DFT results

rhombohedral TiTaNb2C3 (11-20) surface (R3m), 7.8 Å film by DFT-r2SCAN => WF 3.57 eV